Calculated properties

HfPd6Au5 (Cmmm, no. 65) was studied in r²SCAN, where its Drude plasma energy ħΩ_p equals 4.76 eV, its √⟨v_F²⟩ equals 6.60 ×10⁵ m/s, its figure of merit ρ0λ equals 15.4 ×10⁻¹⁶ Ω m², its minimum plasma frequency equals 4.66 eV, its plasma frequency along the direction where it is highest equals 4.87 eV and its resistivity × MFP along the best axis equals 14.8 ×10⁻¹⁶ Ω m².

Within r²SCAN, Nb6C2N (P-3m1, no. 164) is found to have a cell volume per atom of 14 A^3/atom.

Within r²SCAN, ordered Hg0.5Zn0.5S (Pmn2_1, no. 31) is found to have a mean Bader basin volume V_Bader of Hg of 24.4 Å3, a mean Bader basin volume V_Bader of Zn of 13.4 Å3 and a mean Bader basin volume V_Bader of S of 26.1 Å3.

PrPt5 (P6/mmm, no. 191) was studied in r²SCAN (remark: metallic, and in good metals electrons carry most of the heat), where its K/μ equals 2.53, its longitudinal wave velocity equals 4.27 km/s, its transverse speed of sound equals 2.17 km/s, its mean acoustic wave velocity equals 2.43 km/s, its θ_Debye equals 274 K and its minimum lattice thermal conductivity equals 0.68 W/m·K.